Within PW6B95-D3(BJ)//ωB97X-D3(BJ), the gas-phase protolysis W((CH3)3CN)2(N(CH3)2)2 + HCOOH → W((CH3)3CN)2(N(CH3)2)(HCOO) + HN(CH3)2 (remark: the same calculation in ωB97M-V missed its lab check on activation energies; a lower saddle may exist) is found to have an activation enthalpy at 298 K relative to the separated reactants on the singlet surface of -33.6 kJ/mol.
Within DFT-r2SCAN, a Se-for-As substitution adjacent to a N-for-As substitution (Se_{As}–N_{As}) in GaAs (charge +1, Cs symmetry, local vibrational mode: the highest of 3) is found to have a fractional contribution of the defect's nitrogen atom to the kinetic energy of the mode of 0.94, a fraction of the mode's kinetic energy on a Ga atom 2.04 Å from the defect's N atom of 0.04 and an angle of the mode eigenvector to a ⟨111⟩ axis at the defect's nitrogen atom of 15 degrees.
the aqueous cleavage of the Ge-Ge bond of GeH3-GeH3 (a cluster model of germanium) by acid hydrolysis with H3O⁺ (3 further explicit waters, etchant at 1 mol/L, direct path with no adduct) was studied in r²SCAN-D4/SMD//B3LYP-D4 (remark: this method missed its lab check), where its Gibbs free energy of the reactant complex relative to the separated reactants at 25 °C equals 34.3 kJ/mol, its G(TS) − G(separated reactants) at 25 °C for forming Ge-O, breaking Ge-Ge and transferring 2 H equals 179.4 kJ/mol and its G(product complex) − G(separated reactants) at 25 °C equals 46.3 kJ/mol.
a vacuum-separated Hf0.5Zr0.5O2 (011) slab containing 8 cation layers and constructed from the monoclinic structure (space group P21/c) (Hf and Zr in alternate planes, with 3 NH3 taken up on each face per 38 Å² cell) was studied in r²SCAN+rVV10 (remark: not checked against measurements; sensitive to the arrangement of H), where its unsigned vacuum potential jump ΔV_vac between opposite faces equals 0.07 eV and its change in ionization potential relative to the bare film (from the bulk VBM, averaged over both surfaces) equals -1.89 eV.
Within rev-vdW-DF2, an ordered monolayer of the phosphonic acid C4H11O3P (R-PO(OH)2 → RPO3H* + ½ H2, R = butyl) on clean Pt(111) (remark: not checked against measurements; a small difference, which magnifies errors; at one density or more, includes a rearrangement of the surface) is found to have a reaction energy per additional molecule as coverage goes from 4.28 to 5.00 nm⁻² (negative if favourable) of -1.0 eV.
near-interfacial V_O defect containing 2 added H atoms, a-Al2O3 on a-SiO2 (5.2 Å into the amorphous Al2O3 from interface 1) was studied in DFT-HSE06 (remark: one site in one model; a nearby site is lower; a lower state of another sort isn't counted; includes a wider rearrangement of the stack; a lower structure may be missing; the passivant doesn't stay bonded at the defect; an unsure charge correction; not checked against measurements), where its binding energy (positive if bound) relative to 2 separate atoms of interstitial H 2.1 Å into the amorphous Al2O3, Fermi level at the VBM of amorphous Al2O3 equals 1.33 eV.
A Zn atom (bonded to 4 O at 1.91 to 2.01 Å) in Ga-Zn-O in the amorphous phase (Ga:Zn at. ratio 1:5) (defect-free, quenched sample 6) was studied in DFT-r2SCAN (remark: such values missed their lab check; a learned potential made the glass), where its ⁶⁷Zn NQCC (C_Q) equals 10.8 MHz and its asymmetry parameter η of the electric field gradient tensor equals 0.50.
An O atom (bonded to 1 In and 2 Ga at 1.83 to 2.13 Å) in amorphous In-Ga-Zn oxide (In:Ga:Zn = 1:2:1) (defect-free, quenched sample 8) was studied in HSE06 on r²SCAN geometries (remark: such values missed their lab check; a learned potential made the glass), where its NQCC C_Q for ¹⁷O equals 6.05 MHz.
An I atom (bonded to Hf, and to Co and Si of the surface; one of 2 alike) of intact adsorbed HfI4 on clean Si-Co-Si trilayer-terminated CoSi2(111) (coverage 0.91 per nm²) was studied in PBEsol ΔSCF on r²SCAN+rVV10 geometries (remark: not checked against measurements; at best metastable, as a reacted form is lower), where its I 3d5/2 binding energy shift relative to I bonded to Hf in gas-phase HfI4 (work function of the adsorbate-free surface added) equals -1.26 eV.
Within HSE06 at r²SCAN's lattice, a Li interstitial adjacent to a Na-for-Zn substitution (Li_{i}–Na_{Zn}) in ZnO (charge 0, Cs symmetry, local vibrational mode: the 2nd highest of 2) (remark: its lab check passed, but had no case like this; the structure may be metastable in r2SCAN; may lie within the host's longitudinal optical band) is found to have a harmonic frequency of 611 cm-1.
a Si vacancy near the interface of SiO2 on Si0.75Ge0.25(110) strained to Si (6.5 Å into the Si0.75Ge0.25 from interface 2, at a site bonded to 2 Ge + 2 Si) was studied in DFT-HSE06 (remark: one site in one model; one charge is only metastable; this method missed its lab check), where its vertical transition level relative to the valence band maximum of Si0.75Ge0.25, q = +2 → +1 equals -0.14 eV, its relaxation energy after the vertical transition from charge +2 to +1 equals 0.23 eV, its vertical transition level relative to the valence band maximum of Si0.75Ge0.25, q = +1 → +2 equals -0.54 eV, its relaxation energy after the vertical transition from charge +1 to +2 equals 0.17 eV and its configuration-coordinate difference ΔQ between the +2 and +1 charge states equals 6.0 amu^½ Å.
Within DD-PBE0 on HSE06 geometries, a H interstitial adjacent to a Si-for-Ga substitution (H_{i}–Si_{Ga}) in GaP (charge +1, spin 1/2, about C3v symmetry, nucleus: P with 1 Si at 2.24 Å and 3 Ga at 2.38 to 2.41 Å, 4.31 Å from the atom with the most spin, mean of 3 alike) (remark: this charge is never the stable one) is found to have an integrated spin magnetization in the atom's Voronoi volume of 0.025 electrons.